First-principles data

Formula; Symmetry; Method; Average electron effective mass [m_e]
HgUO4; No. 65; r²SCAN+rVV10; 7.60